With RPBE, we obtain for Co solute at the (11-23)[1-100] STGB in hcp Ru (solute coverage 1.21 atoms/nm²) (remark: the same calculation in r2SCAN missed its lab check) a most negative segregation energy among the sites, from the most stable site in bulk Ru (negative = attractive) of -0.25 eV. With harmonic transition-state theory on rev-vdW-DF2, we obtain for bond cleavage in Mo(NH3)I* yielding Mo(NH3)* and I* on the Mo/N-terminated (001) facet of β-phase Mo2N (remark: this method missed its lab check on barriers) a log10 of the forward rate coefficient in s⁻¹ at 200 °C of 11.8, a log10 of the forward rate coefficient in s⁻¹ at 300 °C of 11.8, a log10 of the forward rate coefficient in s⁻¹ at 400 °C of 11.9 and a lg(k_rev/s⁻¹) at 300 °C, site-normalised, unit coverages of 9.2. Calculations on the transition state in the aqueous cleavage of the Zr-O bond of Zr(OH)3-OZr(OH)3 (a cluster model of ZrO2) by water (helped by NH3) (3 further explicit waters, etchant at 1 mol/L, hydrolysis; at this point: Zr-O breaks) with ωB97M-V/SMD//B3LYP-D4 yield a Zr-O Wiberg bond order (bond to the leaving group) of 0.06, a q_IAO(central Zr) of 1.77 e and a q_IAO(leaving O) of -0.88 e. With rev-vdW-DF2, we obtain for splitting of chemisorbed CHNH2 into adsorbed CHNH and a hydrogen adatom on Si-terminated NbSi2(10-12) (remark: not checked against measurements; the surface itself rearranges) a ΔrE for separately adsorbed species of -0.37 eV. Calculations on anatase TiO2 with 2 In for Ti and 1 O vacancy in 8 formula units (lowest arrangement found, stress-free, space group P1) with r²SCAN+rVV10 (remark: not checked against measurements; the anatase cell is probably only metastable; the anatase cell is partly reconstructed) yield an average Ti bond length of 1.904 Å, a min. Ti bond length of 1.696 Å, an effective coordination number (ECoN) of Ti of 4.8, a maximum atomic displacement of Ti relative to its ideal position of 0.68 Å, an average In bond length of 2.154 Å and a min. In bond length of 2.053 Å. With LAK on r²SCAN geometries, we obtain for a Ga atom (bonded to 4 O; 3.77 Å from the defect) at an O vacancy holding one H (charge -1; as H on metal; the missing O was bonded to 2 Ga and 2 Zn; nearest metals Ga at 1.4 Å, Ga at 1.7 Å, Ga at 2.1 Å, Ga at 3.0 Å and Ga at 3.6 Å) in amorphous Ga-Zn oxide (Ga:Zn = 5:1) (remark: such values missed their lab check; a learned potential made the glass; metals trap two of the electrons, and in HSE06 such forms are almost never as stable as charge +1) a NQCC C_Q for Ga-71 of 14.7 MHz. With DFT (r2SCAN), we obtain for the (H_i–B_Si) defect complex in α-quartz silica (space group P3221, no. 154) (net charge 0 e) a Bader atomic charge at a single Si site (distance to defect centre: 3.1 Å) of 3.23 e, a Bader atomic charge at a single O site (distance to defect centre: 3.3 Å) of -1.62 e, a Bader atomic charge at a single Si site (distance to defect centre: 3.5 Å) of 3.23 e, a Bader atomic charge at a single O site (distance to defect centre: 3.5 Å) of -1.62 e, a Bader atomic charge at a single O site (distance to defect centre: 3.7 Å) of -1.62 e and a Bader atomic charge at a single O site (distance to defect centre: 3.9 Å) of -1.62 e. Calculations on Ga0.75Sc0.25N in the flat-layer P6_3/mmc-type hexagonal structure (planarity imposed), 2.08% of cation sites occupied by B (unstressed, disorder represented by a single Ga35Sc12BN48 quasirandom cell) with r²SCAN+rVV10 (remark: not checked against measurements) yield a total energy difference with respect to the wurtzite phase of 261.4 meV per formula unit. Calculations on O interstitial in low-density amorphous InGaZnO4 (4.75 g/cm³) (at a site where it rests at charge 0 as a peroxide ion, with O bonded to Ga at 1.90 Å, In at 2.28 Å, and O bonded to Zn at 2.15 Å, In at 2.25 Å, In at 2.26 Å) with DFT (r2SCAN) (remark: a learned potential made the glass; not checked against measurements, and a related check on crystals missed; one site in one model; includes a lasting rearrangement of the glass) yield a (2-/0) thermodynamic transition level above the valence band edge of 0.54 eV. With RPBE//r²SCAN+rVV10, we obtain for the removal of one surface atom as Cu(g) on initially clean Cu(111) after adsorption of 18.2 Cl atoms per nm² (0.66 nm² supercell) (remark: not checked against measurements; a rebuilt layer, which a real surface needn't reach; an upper bound; r2SCAN+rVV10's magnetism here may be an artefact) a minimum removal energy over the sites sampled, any ligands coming from the surface of 2.90 eV. Calculations on the ligand transfer F* + AlCl(CH3)2 → CH3* + AlFCl(CH3), which hands CH3 to a top Al atom (originally bonded to 3 O and 3 F) on fluorinated alpha-Al2O3(0001), 15.3 F/nm² (1.37 nm² supercell) with ωB97M-V//r²SCAN+rVV10 (remark: not checked against measurements; a surface atom is also pulled from its site; the product has a lower form) yield a reaction energy from the separated reactants to the separated products of 2.21 eV and a ΔE_des of the gaseous product of 1.74 eV. Calculations on wurtzite Al0.67Sc0.33N with B on 16.7% of the cation sites ((0001) film at 0% biaxial strain, one quasi-random Al24Sc16B8N48 cell, lowest unconstrained path found for polarization reversal in 48 formula units) with HSE06 on r²SCAN+rVV10 geometries (remark: not checked against measurements) yield a ferroelectric switching energy barrier of 62.7 meV per formula unit.